Calculated properties

G0W0@ωB97X-D3(BJ)//ωB97X-D3(BJ) gives gaseous SbCl2(NCO) (name: dichloro(isocyanato)antimony) (remark: not checked against measurements) an ionisation energy of occupied level 8, counted from the highest, degenerate levels grouped of 14.1 eV, an ionisation energy of occupied level 9, counted from the highest, degenerate levels grouped of 15.9 eV, an ionisation energy of occupied level 10, counted from the highest, degenerate levels grouped of 16.3 eV, an ionisation energy of occupied level 11, counted from the highest, degenerate levels grouped of 17.8 eV, an ionisation energy of occupied level 12, counted from the highest, degenerate levels grouped of 19.9 eV and an ionisation energy of occupied level 13, counted from the highest, degenerate levels grouped of 25.1 eV.

G0W0@ωB97X-D3(BJ)//ωB97X-D3(BJ) gives gaseous Mg(iPr-amd)2 (name: bis(N,N'-diisopropylacetamidinato)magnesium) (remark: not checked against measurements) an ionisation energy of occupied level 8, counted from the highest, degenerate levels grouped of 12.2 eV, an ionisation energy of occupied level 9, counted from the highest, degenerate levels grouped of 12.6 eV, an ionisation energy of occupied level 10, counted from the highest, degenerate levels grouped of 13.3 eV, an ionisation energy of occupied level 11, counted from the highest, degenerate levels grouped of 13.5 eV, an ionisation energy of occupied level 12, counted from the highest, degenerate levels grouped of 13.8 eV and an ionisation energy of occupied level 13, counted from the highest, degenerate levels grouped of 14.1 eV.

G0W0@ωB97X-D3(BJ)//ωB97X-D3(BJ) gives gaseous AlH3(NEtMe2) (name: (ethyldimethylamine)trihydridoaluminium (DMEAA)) (remark: not checked against measurements) an ionisation energy of occupied level 8, counted from the highest, degenerate levels grouped of 14.7 eV, an ionisation energy of occupied level 9, counted from the highest, degenerate levels grouped of 15.1 eV, an ionisation energy of occupied level 10, counted from the highest, degenerate levels grouped of 15.7 eV, an ionisation energy of occupied level 11, counted from the highest, degenerate levels grouped of 16.6 eV, an ionisation energy of occupied level 12, counted from the highest, degenerate levels grouped of 17.2 eV and an ionisation energy of occupied level 13, counted from the highest, degenerate levels grouped of 17.7 eV.

G0W0@ωB97X-D3(BJ)//ωB97X-D3(BJ) gives gaseous SnMeI3 (name: triiodo(methyl)tin) (remark: not checked against measurements) an ionisation energy of occupied level 8, counted from the highest, degenerate levels grouped of 21.1 eV, an ionisation energy of occupied level 9, counted from the highest, degenerate levels grouped of 22.1 eV and an ionisation energy of occupied level 10, counted from the highest, degenerate levels grouped of 22.8 eV.

G0W0@ωB97X-D3(BJ)//ωB97X-D3(BJ) predicts that gaseous PBr3 (name: phosphorus tribromide) (remark: not checked against measurements) has an ionisation energy of occupied level 8, counted from the highest, degenerate levels grouped of 24.6 eV and an ionisation energy of occupied level 9, counted from the highest, degenerate levels grouped of 26.1 eV.

G0W0@ωB97X-D3(BJ)//ωB97X-D3(BJ) predicts that gaseous GaMe2(NHMe) (name: dimethyl(methylamido)gallium) (remark: not checked against measurements) has an ionisation energy of occupied level 8, counted from the highest, degenerate levels grouped of 16.0 eV, an ionisation energy of occupied level 9, counted from the highest, degenerate levels grouped of 21.1 eV, an ionisation energy of occupied level 10, counted from the highest, degenerate levels grouped of 21.8 eV, an ionisation energy of occupied level 11, counted from the highest, degenerate levels grouped of 25.2 eV, an ionisation energy of occupied level 12, counted from the highest, degenerate levels grouped of 25.3 eV and an ionisation energy of occupied level 13, counted from the highest, degenerate levels grouped of 26.7 eV.

G0W0@ωB97X-D3(BJ)//ωB97X-D3(BJ) gives gaseous Ga(O2CH)3 (name: tris(formato)gallium) (remark: not checked against measurements) an ionisation energy of occupied level 8, counted from the highest, degenerate levels grouped of 16.6 eV, an ionisation energy of occupied level 9, counted from the highest, degenerate levels grouped of 17.4 eV, an ionisation energy of occupied level 10, counted from the highest, degenerate levels grouped of 17.7 eV, an ionisation energy of occupied level 11, counted from the highest, degenerate levels grouped of 20.9 eV, an ionisation energy of occupied level 12, counted from the highest, degenerate levels grouped of 21.6 eV and an ionisation energy of occupied level 13, counted from the highest, degenerate levels grouped of 27.3 eV.

G0W0@ωB97X-D3(BJ)//ωB97X-D3(BJ) predicts that gaseous InCl2(OH) (name: dichloro(hydroxo)indium) (remark: not checked against measurements) has an ionisation energy of occupied level 8, counted from the highest, degenerate levels grouped of 16.8 eV, an ionisation energy of occupied level 9, counted from the highest, degenerate levels grouped of 24.6 eV, an ionisation energy of occupied level 10, counted from the highest, degenerate levels grouped of 26.2 eV, an ionisation energy of occupied level 11, counted from the highest, degenerate levels grouped of 26.5 eV and an ionisation energy of occupied level 12, counted from the highest, degenerate levels grouped of 30.8 eV.

G0W0@ωB97X-D3(BJ)//ωB97X-D3(BJ) predicts that gaseous ZnFCl (name: chlorofluorozinc) (remark: not checked against measurements) has an ionisation energy of occupied level 8, counted from the highest, degenerate levels grouped of 35.2 eV.

G0W0@ωB97X-D3(BJ)//ωB97X-D3(BJ) gives gaseous GaMe3(thf) (name: trimethyl(tetrahydrofuran)gallium) (remark: not checked against measurements) an ionisation energy of occupied level 8, counted from the highest, degenerate levels grouped of 15.0 eV, an ionisation energy of occupied level 9, counted from the highest, degenerate levels grouped of 15.6 eV, an ionisation energy of occupied level 10, counted from the highest, degenerate levels grouped of 15.7 eV, an ionisation energy of occupied level 11, counted from the highest, degenerate levels grouped of 17.7 eV, an ionisation energy of occupied level 12, counted from the highest, degenerate levels grouped of 20.4 eV and an ionisation energy of occupied level 13, counted from the highest, degenerate levels grouped of 20.4 eV.

G0W0@ωB97X-D3(BJ)//ωB97X-D3(BJ) gives gaseous ZnEt(OH) (name: ethyl(hydroxo)zinc) (remark: not checked against measurements) an ionisation energy of occupied level 8, counted from the highest, degenerate levels grouped of 15.3 eV, an ionisation energy of occupied level 9, counted from the highest, degenerate levels grouped of 17.1 eV, an ionisation energy of occupied level 10, counted from the highest, degenerate levels grouped of 17.5 eV, an ionisation energy of occupied level 11, counted from the highest, degenerate levels grouped of 20.3 eV, an ionisation energy of occupied level 12, counted from the highest, degenerate levels grouped of 24.0 eV and an ionisation energy of occupied level 13, counted from the highest, degenerate levels grouped of 29.5 eV.

G0W0@ωB97X-D3(BJ)//ωB97X-D3(BJ) gives gaseous InMeBr2 (name: dibromo(methyl)indium) (remark: not checked against measurements) an ionisation energy of occupied level 8, counted from the highest, degenerate levels grouped of 23.3 eV, an ionisation energy of occupied level 9, counted from the highest, degenerate levels grouped of 23.7 eV, an ionisation energy of occupied level 10, counted from the highest, degenerate levels grouped of 25.6 eV, an ionisation energy of occupied level 11, counted from the highest, degenerate levels grouped of 25.6 eV and an ionisation energy of occupied level 12, counted from the highest, degenerate levels grouped of 25.6 eV.

G0W0@ωB97X-D3(BJ)//ωB97X-D3(BJ) predicts that gaseous AlH2(OEt) (name: ethoxodihydridoaluminium) (remark: not checked against measurements) has an ionisation energy of occupied level 8, counted from the highest, degenerate levels grouped of 16.1 eV, an ionisation energy of occupied level 9, counted from the highest, degenerate levels grouped of 16.8 eV, an ionisation energy of occupied level 10, counted from the highest, degenerate levels grouped of 20.5 eV, an ionisation energy of occupied level 11, counted from the highest, degenerate levels grouped of 24.1 eV and an ionisation energy of occupied level 12, counted from the highest, degenerate levels grouped of 30.5 eV.

G0W0@ωB97X-D3(BJ)//ωB97X-D3(BJ) gives gaseous Al(allyl) (name: (allyl)aluminium) (remark: not checked against measurements) an ionisation energy of occupied level 8, counted from the highest, degenerate levels grouped of 18.8 eV, an ionisation energy of occupied level 9, counted from the highest, degenerate levels grouped of 21.8 eV and an ionisation energy of occupied level 10, counted from the highest, degenerate levels grouped of 25.5 eV.

G0W0@ωB97X-D3(BJ)//ωB97X-D3(BJ) gives gaseous AlCp (name: (cyclopentadienyl)aluminium) (remark: not checked against measurements) an ionisation energy of occupied level 8, counted from the highest, degenerate levels grouped of 22.8 eV and an ionisation energy of occupied level 9, counted from the highest, degenerate levels grouped of 27.4 eV.

G0W0@ωB97X-D3(BJ)//ωB97X-D3(BJ) predicts that gaseous SbOCl3 (name: trichlorooxoantimony) (remark: not checked against measurements) has an ionisation energy of occupied level 8, counted from the highest, degenerate levels grouped of 26.2 eV, an ionisation energy of occupied level 9, counted from the highest, degenerate levels grouped of 27.0 eV and an ionisation energy of occupied level 10, counted from the highest, degenerate levels grouped of 28.8 eV.

G0W0@ωB97X-D3(BJ)//ωB97X-D3(BJ) gives gaseous Sn(OH)(OiPr) (name: hydroxo(isopropoxo)tin) (remark: not checked against measurements) an ionisation energy of occupied level 8, counted from the highest, degenerate levels grouped of 13.8 eV, an ionisation energy of occupied level 9, counted from the highest, degenerate levels grouped of 13.9 eV, an ionisation energy of occupied level 10, counted from the highest, degenerate levels grouped of 14.7 eV, an ionisation energy of occupied level 11, counted from the highest, degenerate levels grouped of 15.3 eV, an ionisation energy of occupied level 12, counted from the highest, degenerate levels grouped of 16.1 eV and an ionisation energy of occupied level 13, counted from the highest, degenerate levels grouped of 17.0 eV.

G0W0@ωB97X-D3(BJ)//ωB97X-D3(BJ) gives gaseous Mg(allyl)2 (name: bis(allyl)magnesium) (remark: not checked against measurements) an ionisation energy of occupied level 8, counted from the highest, degenerate levels grouped of 18.5 eV, an ionisation energy of occupied level 9, counted from the highest, degenerate levels grouped of 21.4 eV and an ionisation energy of occupied level 10, counted from the highest, degenerate levels grouped of 25.1 eV.

G0W0@ωB97X-D3(BJ)//ωB97X-D3(BJ) gives gaseous Te(SiH3)2 (name: bis(silyl)tellurium) (remark: not checked against measurements) an ionisation energy of occupied level 8, counted from the highest, degenerate levels grouped of 20.1 eV.

G0W0@ωB97X-D3(BJ)//ωB97X-D3(BJ) predicts that gaseous SnMe2(OMe)2 (name: dimethoxodimethyltin) (remark: not checked against measurements) has an ionisation energy of occupied level 8, counted from the highest, degenerate levels grouped of 14.8 eV, an ionisation energy of occupied level 9, counted from the highest, degenerate levels grouped of 14.8 eV, an ionisation energy of occupied level 10, counted from the highest, degenerate levels grouped of 14.9 eV, an ionisation energy of occupied level 11, counted from the highest, degenerate levels grouped of 15.3 eV, an ionisation energy of occupied level 12, counted from the highest, degenerate levels grouped of 15.4 eV and an ionisation energy of occupied level 13, counted from the highest, degenerate levels grouped of 16.7 eV.

G0W0@ωB97X-D3(BJ)//ωB97X-D3(BJ) gives gaseous AlClBr2 (name: dibromochloroaluminium) (remark: not checked against measurements) an ionisation energy of occupied level 8, counted from the highest, degenerate levels grouped of 15.5 eV, an ionisation energy of occupied level 9, counted from the highest, degenerate levels grouped of 24.5 eV and an ionisation energy of occupied level 10, counted from the highest, degenerate levels grouped of 25.5 eV.

G0W0@ωB97X-D3(BJ)//ωB97X-D3(BJ) predicts that gaseous Mg(O2CH)2 (name: bis(formato)magnesium) (remark: not checked against measurements) has an ionisation energy of occupied level 8, counted from the highest, degenerate levels grouped of 31.0 eV and an ionisation energy of occupied level 9, counted from the highest, degenerate levels grouped of 34.0 eV.

G0W0@ωB97X-D3(BJ)//ωB97X-D3(BJ) predicts that gaseous SnCpCl3 (name: trichloro(cyclopentadienyl)tin) (remark: not checked against measurements) has an ionisation energy of occupied level 8, counted from the highest, degenerate levels grouped of 14.5 eV, an ionisation energy of occupied level 9, counted from the highest, degenerate levels grouped of 14.7 eV, an ionisation energy of occupied level 10, counted from the highest, degenerate levels grouped of 16.9 eV, an ionisation energy of occupied level 11, counted from the highest, degenerate levels grouped of 17.8 eV, an ionisation energy of occupied level 12, counted from the highest, degenerate levels grouped of 18.4 eV and an ionisation energy of occupied level 13, counted from the highest, degenerate levels grouped of 18.8 eV.

G0W0@ωB97X-D3(BJ)//ωB97X-D3(BJ) predicts that gaseous ZnEt(OSiMe3) (name: ethyl(trimethylsiloxo)zinc) (remark: not checked against measurements) has an ionisation energy of occupied level 8, counted from the highest, degenerate levels grouped of 13.7 eV, an ionisation energy of occupied level 9, counted from the highest, degenerate levels grouped of 14.2 eV, an ionisation energy of occupied level 10, counted from the highest, degenerate levels grouped of 14.3 eV, an ionisation energy of occupied level 11, counted from the highest, degenerate levels grouped of 14.6 eV, an ionisation energy of occupied level 12, counted from the highest, degenerate levels grouped of 15.2 eV and an ionisation energy of occupied level 13, counted from the highest, degenerate levels grouped of 15.3 eV.